{"formula": "Si2CN4", "sg": "Aea2", "case": "interstitial Mo", "xc": "DFT-r2SCAN", "Bader charge of the Mo atom (defect charge -3) [e]": 1.55, "Bader charge of the Mo atom (defect charge -4) [e]": 1.42}